{"formula": "4H-SiC", "sg": "P63mc", "case": "Pt on Si's site, 4H polytype, hexagonal (h) Si site, charge -1, 3 unpaired electrons, no free-carrier scattering, 1e20 defects/cm³", "xc": "HSE06 (partly with r2SCAN force constants) + T-matrix and Boltzmann transport", "remark": "the same calculation in r2SCAN missed its lab check on dopants that give free carriers; the defect's scattering is probably a little low; leaves out scattering by the defect's spin or reorientation; from a small supercell, whose images affect the defect strongly", "average inverse relaxation time for phonon-defect scattering at 2 THz [ns⁻¹]": 8.1, "average inverse relaxation time for phonon-defect scattering at 3 THz [ns⁻¹]": 990, "average inverse relaxation time for phonon-defect scattering at 4 THz [ns⁻¹]": 110, "average inverse relaxation time for phonon-defect scattering at 6 THz [ns⁻¹]": 44, "average inverse relaxation time for phonon-defect scattering at 8 THz [ns⁻¹]": 71, "average inverse relaxation time for phonon-defect scattering at 12 THz [ns⁻¹]": 100}